We ran linear response in PBEsol on CuTeSe in Pmn2$_1$ and found that its electron-phonon mass enhancement parameter λ is 0.61.
We ran GGA-PBEsol on SrZnSb$_2$ in P4/nmm and found that its crystal density is 6.18 g cm⁻³ and its D(E$_F$) is 0.15 per eV per atom.